Computed values

crystal; space group; theory; remark; theoretical band gap [eV]
Ge2As2Te5; P-3m1, no. 164; hybrid DFT (HSE06); -; 0.44
Ru3Rh13; Amm2, no. 38; DFT (r2SCAN); -; 0.00
sinoite (Si2ON2); -; DFT (r2SCAN); -; 5.66
CsTmZnSe3; Cmcm; r²SCAN+rVV10; 4f levels left out; 2.60